Calculated properties

Within DFT-LDA, BeZnSe2 [I-42d] (with the lattice vectors of BeCdSe2) is found to have a theoretical band gap Eg of 1.93 eV.